formula	symmetry	theory	Re εr at 633 nm wavelength	ε2 at 633 nm
Ag3RuY4	P4/mmm	DFT (r2SCAN)	-2.6	12
FeB-type PtY	-	DFT (r2SCAN)	2.2	12
InPd12Y3	P4/mmm	DFT (r2SCAN)	12	20
La2Pt3GeSi4	P-4m2	DFT (r2SCAN)	1.2	20
La3CoGa3Ge2	P-62m	DFT (r2SCAN)	7.0	31
ZrNb2N	P4/nmm	DFT (r2SCAN)	-8.7	19
Al2InPd3	P4/mmm	DFT (r2SCAN)	-5.5	5.0
Pd8In2Se	Immm	DFT (r2SCAN)	-6.7	20
HoAu3Al7	R-3c	DFT (r2SCAN)	8.4	33
InZrSc4	Pmmm	DFT (r2SCAN)	-3.6	18
CoPrGe3	I4mm	DFT (r2SCAN)	3.1	29
Mn2Pd4GaSn	R-3m	DFT (r2SCAN)	-4.7	7.9
W4NbTa4	I4/mmm	DFT (r2SCAN)	-1.2	20
WTa2	Cmcm	DFT (r2SCAN)	-0.87	19
ScPt2Ga	Cmcm	DFT (r2SCAN)	1.6	19
Y2SrS3	Immm	DFT (r2SCAN)	-3.2	1.3
Pd2Sr3P3	Cmcm	DFT (r2SCAN)	7.4	8.5
ZnRuHfSc	P4mm	DFT (r2SCAN)	6.3	24
β-ZnPd	P4/mmm	DFT (r2SCAN)	-6.4	10
Hf3Zr3NiBi2	P-62m	DFT (r2SCAN)	2.4	18
IrNiMo	Imm2	DFT (r2SCAN)	-0.48	39
ScCu2Rb2S4	C2/m	DFT (r2SCAN)	5.4	1.4
Sn6AuSe3S2	C2/m	r²SCAN+rVV10	-0.15	23
Ru2CaAs2	I4/mmm	DFT (r2SCAN)	5.7	17
ZrHfY2P4	P2/m	DFT (r2SCAN)	5.3	6.9
Ir3Sc3Ge2Si	P-62m	DFT (r2SCAN)	5.4	16
Ti4Ge2CN	P-3m1	DFT (r2SCAN)	3.2	19
HfBaSe3	P63/mmc	r²SCAN+rVV10	8.5	1.7
Al2Ni	I4/mmm	DFT (r2SCAN)	-1.4	11
Al2Pd4Ca3	C2/m	DFT (r2SCAN)	-7.0	6.4
CuY3S2	Immm	DFT (r2SCAN)	1.1	10
Au2CaSb2	P21/m	r²SCAN+rVV10	4.9	21